First-principles data

At the ωB97M-V/SMD//B3LYP-D4 level, the aqueous cleavage of the Si-Si bond of Si(SiH3)2(OH)-SiH3 (a cluster model of silicon) by HF2⁻ (1 further explicit water, etchant at 1 mol/L, associative path) (remark: this method missed its lab check; no saddle was found, so a constrained structure stands in for it; with so few waters the separated reactants lie too high, so the etchant seems too reactive) shows a TS2 electronic energy referenced to the free reactants (Si-Si bond-breaking step) of 19.2 kJ mol⁻¹.
At the ωB97M-V/SMD//B3LYP-D4 level, aqueous Si–Si bond cleavage in Si(SiH3)2(OH)-SiH3 (a cluster model of silicon) by H2O with the assistance of NH3 (3 further explicit waters, etchant at 1 mol/L, associative path) (remark: this method missed its lab check; no saddle was found, so a constrained structure stands in for it) shows a TS2 electronic energy referenced to the free reactants (Si-Si bond-breaking step) of 10.5 kJ mol⁻¹.
According to ωB97M-V/SMD//B3LYP-D4, aqueous-phase scission of the germanium–oxygen bond in GeH2(SiH3)-OH (a molecular model for SiGe) by H3PO4 (3 further explicit waters, etchant at 1 mol/L, associative path) (remark: this method missed its lab check; no saddle was found, so a constrained structure stands in for it) has an electronic energy of TS2 (Ge-O bond cleavage) relative to the separated reactants of -43.2 kJ mol⁻¹.
According to ωB97M-V/SMD//B3LYP-D4, the F⁻-assisted Si–O hydrolysis step in the aqueous etching of SiO2 (modeled by the Si(OH)2F-OSiH3 cluster) (3 further explicit waters, etchant at 1 mol/L, associative path) (remark: this method missed its lab check; the vibrations don't confirm a saddle) has an electronic energy change from the isolated reactants to transition state 2 (hydrogen transfer) of -37.7 kJ mol⁻¹.
According to ωB97M-V/SMD//B3LYP-D4, HF2⁻ attack on a Si(OSiH3)(OH)2-OSiH3 cluster representing SiO2 with Si–O bond rupture in aqueous medium (3 further explicit waters, etchant at 1 mol/L, associative path) (remark: this method missed its lab check; the vibrations don't confirm a saddle) has an electronic energy change from the isolated reactants to transition state 2 (hydrogen transfer) of -42.0 kJ mol⁻¹.
According to ωB97M-V/SMD//B3LYP-D4, the aqueous cleavage of the Si-Ge bond of Si(OSiH3)(GeH3)2-GeH3 (a cluster model of SiGe under its native oxide) by HF2⁻ (3 further explicit waters, etchant at 1 mol/L, associative path) (remark: this method missed its lab check; no saddle was found, so a constrained structure stands in for it) has an electronic energy of TS2 (Si-Ge bond cleavage) relative to the separated reactants of -8.4 kJ mol⁻¹.
According to ωB97M-V/SMD//B3LYP-D4, the breaking of the Si-Si bond in SiH2-SiH2 by HF2⁻ in water (amorphous silicon modeled as the ring SiH2(SiH2)4) (3 further explicit waters, etchant at 1 mol/L, associative path) (remark: this method missed its lab check; no saddle was found, so a constrained structure stands in for it) has a TS2 electronic energy referenced to the free reactants (Si-Si bond-breaking step) of 25.3 kJ mol⁻¹ and an electronic energy of the third transition state relative to the separated reactants (Si-F forms and 2 H transfers) of 25.3 kJ/mol.
At the ωB97M-V/SMD//B3LYP-D4 level, OH⁻ attack on a SiH(GeH3)2-GeH3 cluster representing SiGe with Si–Ge bond rupture in aqueous medium (3 further explicit waters, etchant at 1 mol/L, associative path) (remark: this method missed its lab check; no saddle was found, so a constrained structure stands in for it) shows an electronic energy of TS2 (Si-Ge bond cleavage) relative to the separated reactants of -19.6 kJ mol⁻¹.
At the ωB97M-V/SMD//B3LYP-D4 level, the HF2⁻-induced cleavage in water of the Si-Si bond in the SiH-Si dimer of a silicon cluster model (a nine-atom Si(100) cage plus H caps) (3 further explicit waters, etchant at 1 mol/L, associative path) (remark: this method missed its lab check; no saddle was found, so a constrained structure stands in for it) shows a TS2 electronic energy referenced to the free reactants (Si-Si bond-breaking step) of 19.5 kJ mol⁻¹.
According to ωB97M-V/SMD//B3LYP-D4, the wet-etch step in which aqueous F⁻ breaks the Si-Ge bond of the SiGe cluster model SiH2(GeH3)-GeH3 (3 further explicit waters, etchant at 1 mol/L, associative path) (remark: this method missed its lab check; no saddle was found, so a constrained structure stands in for it) has an electronic energy of TS2 (Si-Ge bond cleavage) relative to the separated reactants of 12.8 kJ mol⁻¹ and an electronic energy at the third saddle point (forming Si···O bond) with the separated reactants taken as zero of 16.0 kJ mol⁻¹.
According to ωB97M-V/SMD//B3LYP-D4, the aqueous oxidation of the Si-C bond of SiF3-CH3 (a cluster model of a low-k organosilicate) by HO2⁻ (3 further explicit waters, etchant at 1 mol/L, multistep oxidation) (remark: this method missed its lab check; probably too high, as this functional overestimates saddles with a long O-O bond) has an electronic energy of the second transition state relative to the separated reactants (Si-O forms, C-O forms, Si-C breaks, O-O breaks and H transfer) of 51.5 kJ/mol.
According to ωB97M-V/SMD//B3LYP-D4, the aqueous cleavage of the Si-Si bond of SiF-Si across the dimer of a nine-atom cage cut from Si(100) and capped with H (a cluster model of silicon) by F⁻ (3 further explicit waters, etchant at 1 mol/L, associative path) (remark: this method missed its lab check; no saddle was found, so a constrained structure stands in for it) has a TS2 electronic energy referenced to the free reactants (Si-Si bond-breaking step) of -33.8 kJ mol⁻¹ and an electronic energy at the third saddle point (forming Si···O bond) with the separated reactants taken as zero of -34.5 kJ mol⁻¹.